Computed values

Mn5C2 (C2/c) / r2SCAN / DOS within ~0.4 eV of EF 1.085 states/eV per atom
Cd4Rh2Mn (P4/mmm) / LDA / DOS within ~0.4 eV of EF 0.604 states/eV per atom / largest atomic spin magnetic moment 3.625 μ_B
La3O8 (P-62m) / PBEsol / DOS within ~0.4 eV of EF 1.397 states/eV per atom / elastic tensor component C11 95.68 GPa / elastic tensor component C12 95.19 GPa / elastic tensor component C13 9.44 GPa / elastic tensor component C33 208.6 GPa / elastic tensor component C44 1.21 GPa
W12AlNb2 (I4/m), applied [110]–[001] shear of +1.5% / HSE06 / DOS within ~0.4 eV of EF 0.477 states/eV per atom / strain-induced change in total energy 1.146 meV atom⁻¹ / shear component of the stress tensor 1.586 GPa
BiIn5Au6 (R32), +3% strain applied along the [1-100] axis / HSE12 / DOS within ~0.4 eV of EF 0.295 states/eV per atom / strain-induced change in total energy 1.767 meV atom⁻¹ / uniaxial stress (tension positive) 1.168 GPa
Pt7Ge3Si (P-6m2) / r2SCAN (remark: doubtful: it relaxed to a cell whose proportions differ from the given one's by over 8%) / DOS within ~0.4 eV of EF 0.326 states/eV per atom
Pt5W2Ge3Si5 (R3m) / PBEsol / DOS within ~0.4 eV of EF 0.568 states/eV per atom
Co5CrTi6 (Cmmm) / PBEsol / DOS within ~0.4 eV of EF 0.934 states/eV per atom / spin polarisation near the Fermi level 12.90 % / polycrystalline shear modulus in the Voigt-Reuss-Hill approximation 64.75 GPa / Young's modulus (Voigt–Reuss–Hill average) 173.8 GPa / largest atomic spin magnetic moment 0.520 μ_B / Poisson's ratio (Voigt–Reuss–Hill average) 0.342
Y5Ge3 (P63/mcm), P = 6 GPa / WC / DOS within ~0.4 eV of EF 0.631 states/eV per atom
Al3SbAs2 (P-3m1), P-3m1 order with 33% unlike pairs / TM / DOS within ~0.4 eV of EF 0.301 states/eV per atom
CuNiLaNaAs2 (P-6m2), +1.6% biaxial strain in (0001), no Poisson relaxation / LDA / DOS within ~0.4 eV of EF 0.580 states/eV per atom
La4Ni6Au2SiGe7 (I-42m), +2% biaxial strain in the (001) plane / PBEsol / DOS within ~0.4 eV of EF 0.566 states/eV per atom / avg. in-plane stress (+ = tension) 3.075 GPa
FeLuNO (P4/mmm), AFM ↑↓↑↓ / rev-vdW-DF2 / DOS within ~0.4 eV of EF 0.709 states/eV per atom / largest atomic spin magnetic moment 3.310 μ_B / energy relative to the FM-initialized state 83.62 meV per Fe atom
IrPd2 (Pnma) / PBEsol / DOS within ~0.4 eV of EF 1.458 states/eV per atom
Sn3Ni4Sb (C2/m) / LDA / DOS within ~0.4 eV of EF 0.494 states/eV per atom
Cu2PuSi2 (I4/mmm) / LDA / DOS within ~0.4 eV of EF 1.377 states/eV per atom / largest atomic spin magnetic moment 4.734 μ_B
PbCu2BeSe4 (Ama2), applied [010]–[001] shear of +1.5% / HSE06 / DOS within ~0.4 eV of EF 0.189 states/eV per atom
Mo3HfSe2Te6 (P3m1), +1.2% strain applied along the [0001] axis / PBEsol / DOS within ~0.4 eV of EF 0.240 states/eV per atom
Ga3In4P5As2 (R3m), using the In4Ga3P5Sb2 cell parameters / PBEsol / DOS within ~0.4 eV of EF 0.474 states/eV per atom
In5Ga3Bi8 (C2/m) / PBEsol / DOS within ~0.4 eV of EF 0.543 states/eV per atom / polycrystalline shear modulus in the Voigt-Reuss-Hill approximation 13.39 GPa / Young's modulus (Voigt–Reuss–Hill average) 36.96 GPa / Poisson's ratio (Voigt–Reuss–Hill average) 0.380 / isotropic aggregate VP 2.766 km s⁻¹ / isotropic aggregate VS 1.216 km s⁻¹
Ag3Mn3VSe8 (R-3m) / PBEsol+SOC / DOS within ~0.4 eV of EF 0.498 states/eV per atom / largest atomic spin magnetic moment 3.605 μ_B / largest absolute orbital contribution to an atom's magnetic moment 0.051 μ_B
LuSe5 (Cmcm), (010) plane strained biaxially by +3% / rev-vdW-DF2 / DOS within ~0.4 eV of EF 0.566 states/eV per atom / strain-induced change in total energy 11.90 meV atom⁻¹ / avg. in-plane stress (+ = tension) 2.115 GPa
Hg7S6Te (R-3m) / BLYP / DOS within ~0.4 eV of EF 0.417 states/eV per atom
Sn3Si3C4Ge2 (P3m1), P = 1 GPa / HSE06 / DOS within ~0.4 eV of EF 0.111 states/eV per atom